Computed values

Calculations on an In atom (bonded to 5 O at 2.07 to 2.24 Å) in amorphous form of InGaZnO4 (defect-free, quenched sample 3) with HSE06 on r²SCAN geometries (remark: such values missed their lab check, which had only other elements; a learned potential made the glass) yield a nuclear quadrupole interaction constant C_Q(¹¹⁵In) of 295 MHz.
With HSE06 on r²SCAN geometries, we obtain for an In atom (bonded to 6 O; 3.35 Å from the defect) at an O vacancy (charge +2; the missing O was bonded to 2 In and 1 Zn; nearest metals In at 2.1 Å, Zn at 2.2 Å, In at 2.6 Å, In at 3.3 Å and In at 3.4 Å) in amorphous indium gallium zinc oxide with an atomic ratio of In:Ga:Zn = 10:1:1 (remark: such values missed their lab check, which had only other elements; a learned potential made the glass) a nuclear quadrupole interaction constant C_Q(¹¹⁵In) of 155 MHz.
With LAK on r²SCAN geometries, we obtain for an In atom (neighbours O at 2.02, 2.04, 2.08 and 2.14 Å; nearest metal In at 3.33 Å; 2.19 Å from the defect) at an O vacancy (charge +2; the missing O was bonded to 4 In; nearest metals In at 2.1 Å, In at 2.2 Å, In at 2.9 Å, In at 3.0 Å and In at 3.9 Å) in amorphous form of In2O3 (remark: such values missed their lab check, which had only other elements; a learned potential made the glass) a nuclear quadrupole interaction constant C_Q(¹¹⁵In) of 293 MHz and an EFG tensor asymmetry of 0.59.
Calculations on an In atom (bonded to 5 O and 1 H; to 6 O without the defect; 2.05 Å from the defect) at an O vacancy holding one H (charge +1; as H on metal; the missing O was bonded to 3 In and 1 Zn; nearest metals Zn at 1.8 Å, In at 2.2 Å, In at 2.3 Å, In at 2.5 Å and In at 3.6 Å) in amorphous indium gallium zinc oxide with an atomic ratio of In:Ga:Zn = 5:1:3 with DFT (r2SCAN) (remark: such values missed their lab check, which had only other elements; a learned potential made the glass) yield a nuclear quadrupole interaction constant C_Q(¹¹⁵In) of -228 MHz and an EFG tensor asymmetry of 0.46.
With HSE06 on r²SCAN geometries, we obtain for an In atom (bonded to 5 O; 3.99 Å from the defect) at an O vacancy (charge +2; the missing O was bonded to 2 In, 1 Ga and 1 Zn; nearest metals In at 2.0 Å, Zn at 2.3 Å, Ga at 2.3 Å, In at 2.7 Å and In at 3.4 Å) in amorphous indium gallium zinc oxide with an atomic ratio of In:Ga:Zn = 4:2:3 (remark: such values missed their lab check, which had only other elements; a learned potential made the glass; the structure isn't a minimum in HSE06) a nuclear quadrupole interaction constant C_Q(¹¹⁵In) of 211 MHz.
Calculations on an In atom (bonded to 6 O; to 5 O without the defect; 3.78 Å from the defect) at an O vacancy (charge 0; the missing O was bonded to 1 In, 1 Ga and 2 Zn; nearest metals Ga at 1.7 Å, Zn at 1.8 Å, Zn at 1.9 Å, In at 2.6 Å and Ga at 3.3 Å) in amorphous indium gallium zinc oxide with an atomic ratio of In:Ga:Zn = 3:1:2 with HSE06 on r²SCAN geometries (remark: such values missed their lab check, which had only other elements; a learned potential made the glass) yield a nuclear quadrupole interaction constant C_Q(¹¹⁵In) of 276 MHz.
Calculations on an In atom (bonded to 6 O at 2.13 to 2.24 Å) in amorphous indium gallium zinc oxide with an atomic ratio of In:Ga:Zn = 4:1:1 (defect-free, quenched sample 3) with DFT (r2SCAN) (remark: such values missed their lab check, which had only other elements; a learned potential made the glass; the sign means little, as η is near 1) yield a nuclear quadrupole interaction constant C_Q(¹¹⁵In) of -66 MHz and an EFG tensor asymmetry of 0.97.
Calculations on an In atom (bonded to 5 O; 2.41 Å from the defect) at interstitial H (charge -1; as a hydroxyl; nearest metals In at 2.4 Å, In at 2.6 Å, Zn at 2.6 Å, In at 2.6 Å and In at 3.3 Å) in amorphous indium gallium zinc oxide with an atomic ratio of In:Ga:Zn = 2:1:1 with DFT (r2SCAN) (remark: such values missed their lab check, which had only other elements; a learned potential made the glass; it may ionize in a larger cell; metals trap two of the electrons, and in HSE06 such forms are almost never as stable as charge +1) yield a nuclear quadrupole interaction constant C_Q(¹¹⁵In) of 380 MHz and an EFG tensor asymmetry of 0.30.